## tetragonal Sr2TiSnO6 (space group I4/m), P = 4 GPa
DFT (LDA) results
volume: 12.0 A^3/atom

## tetragonal HfNbC2 (space group P4/mmm), (001) in-plane biaxial strain of +4.5%
DFT (PBE) results
softest optical mode frequency at q = 0 (negative if unstable): 151.4 cm^-1

## trigonal ordered Sn0.25Ge0.5Si0.25O2 (space group P3), P = 5 GPa
MACE-MPA-0 (machine-learned potential) results
volume: 17.0 A^3/atom

## tetragonal B2SbN (space group P-4m2)
DFT (PBEsol) results
density of states within about 0.2 eV of the Fermi energy: 0.353 states/eV per atom
mean Fermi speed: 6.345 10⁵ m/s